Computed values

[rev-vdW-DF2] SnIn2Se4 (R-3m): near-Fermi-level density of states (DOS, window half-width ≈ 0.2 eV) = 0.109 states/eV per atom
[r2SCAN] La2OsRhSi4 (Amm2), -2% uniaxial strain along [100]: near-Fermi-level density of states (DOS, window half-width ≈ 0.2 eV) = 0.391 states/eV per atom, strain energy = 4.570 meV atom⁻¹, uniaxial stress (tension positive) = -3.625 GPa
[PBEsol+D3(BJ)] rhombohedral perovskite LaCuO3, -2% uniaxial strain along [0001]: near-Fermi-level density of states (DOS, window half-width ≈ 0.2 eV) = 0.268 states/eV per atom
[mBEEF] Ti2MnIr2PdSn2 (P-4m2): near-Fermi-level density of states (DOS, window half-width ≈ 0.2 eV) = 0.604 states/eV per atom
[HSE06] Ba2Pd4AuBi3 (P-4m2): near-Fermi-level density of states (DOS, window half-width ≈ 0.2 eV) = 0.394 states/eV per atom
[LDA] Nb2CSe2 (R-3m) (remark: doubtful: the average over energy may be far from the value at the Fermi level itself, and can even change the other way): near-Fermi-level density of states (DOS, window half-width ≈ 0.2 eV) = 0.230 states/eV per atom
[LDA] ScBi2S4 (R-3m), on the lattice of ScBi2Se4 (remark: doubtful: a control may not isolate what it is meant to, or may not be quite as described): near-Fermi-level density of states (DOS, window half-width ≈ 0.2 eV) = 0.693 states/eV per atom
[PBEsol] MoAg2Co (Cmcm): near-Fermi-level density of states (DOS, window half-width ≈ 0.2 eV) = 1.125 states/eV per atom
[r2SCAN] BePb2SnTe4 (P2/m): near-Fermi-level density of states (DOS, window half-width ≈ 0.2 eV) = 0.061 states/eV per atom
[r2SCAN] SrLiZnAs2 (I-4m2): near-Fermi-level density of states (DOS, window half-width ≈ 0.2 eV) = 0.398 states/eV per atom
[LDA] LiO (P63/mmc), started as wurtzite: near-Fermi-level density of states (DOS, window half-width ≈ 0.2 eV) = 1.143 states/eV per atom, relative energy E_rel (reference: P63/mmc structure) = 583.1 meV atom⁻¹
[rev-vdW-DF2] TlGaSTe (P3m1), +3% biaxial strain in the (0001) plane: near-Fermi-level density of states (DOS, window half-width ≈ 0.2 eV) = 0.104 states/eV per atom, strain energy = 8.642 meV atom⁻¹, mean biaxial stress (tension positive) = 1.579 GPa
[r2SCAN] Ge3Si4C3 (Cm), +1.5% biaxial strain in the (100) plane, other dimensions held: near-Fermi-level density of states (DOS, window half-width ≈ 0.2 eV) = 0.082 states/eV per atom, strain energy = 5.504 meV atom⁻¹, mean biaxial stress (tension positive) = 3.964 GPa
[TPSS] Pb2MoO4 (I4/mmm): near-Fermi-level density of states (DOS, window half-width ≈ 0.2 eV) = 0.383 states/eV per atom
[N12] SiC (P-4m2), +0.5% biaxial strain in the (001) plane: near-Fermi-level density of states (DOS, window half-width ≈ 0.2 eV) = 0.209 states/eV per atom, strain energy = 0.512 meV atom⁻¹, mean biaxial stress (tension positive) = 1.676 GPa
[r2SCAN] BaMgAu (P-62m), +3% uniaxial strain along [11-20] (remark: doubtful: the cells may differ in a second way, such as a distortion that only some of them made, so their differences needn't come from the stated change): near-Fermi-level density of states (DOS, window half-width ≈ 0.2 eV) = 0.701 states/eV per atom